Computed values

an O vacancy near the interface of orthorhombic Hf0.5Zr0.5O2(100) on amorphous Al2O3, 2.1 Å into the orthorhombic Hf0.5Zr0.5O2 from interface 1, at a site bonded to 2 Hf + 1 Zr by r2SCAN meta-GGA (remark: one site in one model; the same calculation in HSE06 missed its lab check) -> ε(+2/+1) above the valence band of orthorhombic-phase Hf₀.₅Zr₀.₅O₂ 3.34 eV, ε(+1/0) above the valence band of orthorhombic-phase Hf₀.₅Zr₀.₅O₂ 3.71 eV
near-interface O vacancy complexed with 2 H atoms at o-Hf₀.₅Zr₀.₅O₂(100)/a-SiO₂, d_int = 1.9 Å (in a-SiO₂, from interface #1) by r2SCAN meta-GGA (remark: one site in one model; the passivant doesn't stay bonded at the defect; the same calculation in HSE06 missed its lab check) -> ε(+2/0) above the valence band of orthorhombic-phase Hf₀.₅Zr₀.₅O₂ 2.80 eV, ε(0/-2) above the valence band of orthorhombic-phase Hf₀.₅Zr₀.₅O₂ 3.86 eV